First-principles data

Q: What does HSE12s+SOC give for Cu$_2$Pt$_3$Ba (P6/mmm)?
A: The electronic DOS in a window of about ±0.2 eV centered on the Fermi energy is 0.230 states/eV per atom.